First-principles data

According to DFT-PBEsol, NaMgBO$_{3}$ [C2/c] has a mean electron mass of 0.46 m_e. At the DFT-PBEsol level, LiSbTe$_{2}$ [Fd$\bar{3}$m] shows a mean electron mass of 0.20 m_e.